Task: estimate the r2SCAN result for LaScMgIn [F-43m].
Answer: average atomic basin volume of lanthanum from Bader analysis 27.0 Å3, average atomic basin volume of scandium from Bader analysis 16.6 Å3, average atomic basin volume of magnesium from Bader analysis 21.4 Å3 and average atomic basin volume of indium from Bader analysis 41.5 Å3

Task: estimate the r2SCAN result for SrRh$_{2}$Cu [R3m].
Answer: first-neighbor distance r(Rh–Rh) 2.50 Å, shortest Rh–Cu bond length 2.55 Å and shortest Sr–Rh bond length 2.94 Å

Task: estimate the r2SCAN shifted to the HSE06 gap result for CsMgInF6 [Imma].
Answer: direct-transition absorption onset at α = 1 × 10⁴ cm⁻¹ 7.27 eV, calculated absorption threshold measured from the band-gap energy 0.34 eV, direct-transition absorption onset at α = 10 × 10⁴ cm⁻¹ 8.35 eV, α$_{direct}$ at λ = 589 nm 0.00 per μm and ideal PCE at 0.5 μm absorber thickness (direct transitions only) 0.0 %

Task: estimate the r2SCAN result for Ni$_{3}$C [R$\bar{3}$c].
Answer: 3d orbital population per Ni atom (occupied states) 8.7, occupied Ni 3d band centre relative to E$_{F}$ -2.16 eV, 2p orbital population per C atom (occupied states) 3.5 and occupied C 2p band centre relative to E$_{F}$ -6.10 eV

Q: What does r2SCAN+U give for PuVO$_{3}$ [P2$_{1}$/c]?
A: The mean Bader effective charge Q$_{B}$ of Pu is 2.11 e, the mean Bader effective charge Q$_{B}$ of V is 1.92 e and the mean Bader effective charge Q$_{B}$ of O is -1.34 e.

Q: What does r2SCAN give for Sc$_{6}$Rh$_{7}$Al$_{16}$ [Fm$\bar{3}$m]?
A: The DOS at E$_{F}$ is 0.47 per eV per atom.

Task: estimate the r2SCAN+rVV10 result for Cs$_{2}$SnPo$_{3}$ [C2/m].
Answer: heat of formation -0.71 eV per atom

Task: estimate the r2SCAN result for La8AgIn2 [Immm].
Answer: heat of formation -0.28 eV per atom

Task: estimate the r2SCAN result for TiCo3Zn2 [Cmmm].
Answer: elastic stiffness constant C$_{44}$ 122 GPa, elastic stiffness constant C$_{55}$ 111 GPa and elastic stiffness constant C$_{66}$ 53.7 GPa

Q: What does r2SCAN+U give for Y2MgVO6 [P21/c]?
A: The elastic shear modulus is 93.4 GPa, the E-modulus is 239 GPa, the transverse contraction ratio is 0.28, the crystallographic density D$_{x}$ is 5.23 g/cm³, the modulus of hydrostatic compression is 180 GPa and the A$_{U}$ is 0.13.

Q: What does r2SCAN+U give for K3NpO2F5 [I41/amd]?
A: The shortest Np–O bond length is 1.79 Å, the shortest Np–F bond length is 2.24 Å and the shortest K–F bond length is 2.49 Å.

Task: estimate the r2SCAN+rVV10 shifted to the HSE06 gap result for CoVS3 [P21/m].
Answer: calculated absorption threshold measured from the band-gap energy 0.26 eV, direct-transition absorption onset at α = 10 × 10⁴ cm⁻¹ 1.55 eV, α$_{direct}$ at λ = 589 nm 47 per μm and ideal PCE at 0.5 μm absorber thickness (direct transitions only) 25.1 %